First-principles data

Cs3HF2 [Immm], neutral cesium vacancy (VCs) (site 2 of 2), 30-atom host supercell by DFT-PBEsol -> mean outward shift of the defect site's first shell of neighbours 0.278 Å, largest shift of a host atom 0.342 Å
ZrTa3C4 [P21/m], neutral tantalum vacancy (VTa) (site 2 of 3), 32-atom host supercell by DFT-PBE -> mean outward shift of the defect site's first shell of neighbours 0.072 Å, largest shift of a host atom 0.112 Å
3C-SiC [F-43m], neutral carbon vacancy (VC), 54-atom host supercell by DFT (LDA) -> mean outward shift of the defect site's first shell of neighbours 0.024 Å, largest shift of a host atom 0.024 Å
Ba2ZrSnO6 [I4/m], neutral Zr-on-Ba antisite, 30-atom cell by DFT-PBEsol -> mean outward shift of the defect site's first shell of neighbours -0.135 Å, largest shift of a host atom 1.660 Å
Pt2SSe2Te [P3m1], neutral sulfur antisite on the selenium site (SSe) (site 2 of 2), 24-atom host supercell by PBE+D3(BJ) -> mean outward shift of the defect site's first shell of neighbours -0.036 Å, largest shift of a host atom 0.072 Å
ZrGe3Si2N8 [R-3m], neutral nitrogen vacancy (VN) (next to 3 Ge and 1 Si), 28-atom host supercell by DFT-PBEsol -> mean outward shift of the defect site's first shell of neighbours 0.263 Å, largest shift of a host atom 1.123 Å
InGa2As3 [P3m1], neutral gallium vacancy (VGa) (site 1 of 4), 36-atom host supercell by DFT (r2SCAN) -> mean outward shift of the defect site's first shell of neighbours -0.095 Å, largest shift of a host atom 0.114 Å
Hf4AuAgAl6 [C2/m], neutral gold antisite on the hafnium site (AuHf) (next to 2 Ag, 9 Al, 1 Au and 4 Hf), 36-atom host supercell by DFT-PBEsol -> mean outward shift of the defect site's first shell of neighbours 0.016 Å, largest shift of a host atom 0.150 Å